First-principles data

crystal; symmetry; functional; DD-r²SCANH E_g(min. direct) − E_g(fundamental) [eV]
Ga2N4SiZn; I-42m; DD-r2SCANH with spin-orbit coupling; 0.00
C6K5N6Re; C2/m; DD-r2SCANH with spin-orbit coupling; 0.06
WSeS (tungsten sulfide selenide); P-6m2; DD-r2SCANH with spin-orbit coupling; 0.11
HfO8Te2; P2_1; DD-r2SCANH with spin-orbit coupling; 0.00
BaZn(BO3)F; P-6; DD-r2SCANH with spin-orbit coupling; 0.65
CsP2S6Sb; P3; DD-r2SCANH with spin-orbit coupling; 0.42
BiScO4; P2/c; DD-r2SCANH with spin-orbit coupling; 0.03
B2Ba3FLiNb2O11; Amm2; DD-r2SCANH with spin-orbit coupling; 0.05